Calculated properties

We ran HSE06 hybrid DFT on Sn at the In position in InAsO₄ (indium orthoarsenate) (Cmcm) (substitution level 1/8) and found that its calculated largest gap near E_F is 3.075 eV and its calculated electronic gap between occupied and empty levels is 0.000 eV.
When a (101̄0)-oriented surface of Y₂Co₃Ge (P6₃/mmc) (slab thickness = 13.4 Å) is calculated with HSE06 hybrid DFT, the work function Φ is 2.85 eV.
When a (0001)-oriented surface of Ta₅W₂ (R3̄m) (slab thickness = 19.5 Å) is calculated with GGA-PBEsol, the surface energy γ is 3.46 J m⁻².
We ran DFT-LDA on a neutral I vacancy in a sheet of CuI (copper monoiodide) (36-atom supercell) (remark: doubtful: the moment doesn't fit the electron count, so bands are partly filled on this k-mesh) and found that its cell spin magnetic moment is 0.543 μ_B and its maximum local spin moment is 0.040 μ_B.